First-principles data

With DFT (r2SCAN), we obtain for Sc8ZrN6 in C2/m (partner: Cu(111)) a work of adhesion to Cu(111) by r2SCAN of 2.35 J/m², a wetting ratio with Cu(111) by r2SCAN of 0.75 and an energy of the interface with Cu(111) by r2SCAN of 0.90 J/m².
Calculations on ScTi9N9 in #2 with DFT (r2SCAN) yield a work of adhesion to Cu(111) by r2SCAN of 1.44 J/m².
With DFT (r2SCAN), we obtain for AlTiN2 in #123 a work of adhesion to Cu(111) by r2SCAN of 1.90 J/m².
Calculations on Mg2Ir5GeB2 in #127 with DFT (r2SCAN) yield a work of adhesion to Cu(111) by r2SCAN of 2.88 J/m² and a wetting ratio with Cu(111) by r2SCAN of 0.919.
With DFT (r2SCAN), we obtain for ScPdSn in #190 a work of adhesion to Cu(111) by r2SCAN of 2.50 J/m² and a wetting ratio with Cu(111) by r2SCAN of 0.796.
Calculations on ScTi4N5 in #12 (partner: Cu(111)) with DFT (r2SCAN) yield a work of adhesion to Cu(111) by r2SCAN of 1.30 J/m², a wetting ratio with Cu(111) by r2SCAN of 0.41 and an energy of the interface with Cu(111) by r2SCAN of 1.75 J/m².